Calculated properties

DD-r2SCAN + one-dimensional multiphonon theory with HSE06 coupling run on InGaZnO4 (space group P2/m, monoclinic), oxygen-site nitrogen (N(O)), ordered-cation cell, O site, neighbours 2 Ga + 2 Zn, d_avg = 1.99 Å, M = 2 μB (q = +1), M = 1 μB (q = 0), metastable at q = 0 (remark: one charge is never the lowest (negative U); other routes probably dominate; depends on where the coupling is taken; such values missed their lab check badly, and real capture can be far faster) finished: electron trapping cross-section at 300 K, direct multiphonon mechanism, trap charge +1 before capture = 3.7e-24 cm²